DFT results

compound	case	method	remark	E<sub>em</sub> for hole capture at q = +1 (vertical, if radiative) [eV]	vertical photoionisation energy for hole release from charge state +2 [eV]
baddeleyite-type HfO<sub>2</sub>	interstitial Ru, spin-polarized, total moment 2 μB at charge state +2 and 1 μB at charge state +1	DD-r2SCAN	the spin is unsure; the host also self-traps holes; such values missed their lab check	2.29	4.10